Simulation summary

a-TiO₂ with a surface OH coverage of 4.1 per nm², bis(dimethylamino)dimethylsilane adsorbed, in-plane cell area 1.46 nm², pressure of the gas 10 Pa by transition-state theory on ωB97M-V//r2SCAN+rVV10 (remark: not checked against measurements; one patch of a glass that a learned potential made) → common logarithm of the fraction of sites occupied by the intact molecule at equilibrium at 250 °C, disregarding reactions -4.7
dried amorphous SiO2, with strained, exposed Si and 1.4 free OH per nm², MoOCl4 adsorbed, 1.45 nm² cell, gas at 10 Pa by transition-state theory on rev-vdW-DF2//r2SCAN+rVV10 (remark: not checked against measurements; one patch of a glass that a learned potential made; the slab has a lower form) → common logarithm of the fraction of sites occupied by the intact molecule at equilibrium at 250 °C, disregarding reactions -7.5
amorphous Si₃N₄ with 4.3×10¹⁴ cm⁻² NH₂ and 4.3×10¹⁴ cm⁻² NH, RuO4 adsorbed on a full inhibitor layer of 1,2,4-triazole (bound by triazole + NH2* → C2H2N3* + NH3; 3.4 per nm²), in-plane cell area 1.16 nm², pressure of the gas 10 Pa by transition-state theory on rev-vdW-DF2//r2SCAN+rVV10 (remark: not checked against measurements; one patch of a glass that a learned potential made; the slab has a lower form; with estimated vibrations) → common logarithm of the fraction of sites occupied by the intact molecule at equilibrium at 250 °C, disregarding reactions -7.6
a-Al₂O₃ with a surface OH coverage of 7.2 per nm², Mo(CO)6 adsorbed on a full inhibitor layer of hexafluoroacetylacetone (enol) (bound by Hhfac + OH* → C5HO2F6* + H2O; 2.7 per nm²), less one molecule per cell,, in-plane cell area 1.11 nm², pressure of the gas 10 Pa by transition-state theory on optB88-vdW//r2SCAN+rVV10 (remark: not checked against measurements; one patch of a glass that a learned potential made; the slab has a lower form; with estimated vibrations) → common logarithm of the fraction of sites occupied by the intact molecule at equilibrium at 250 °C, disregarding reactions -6.6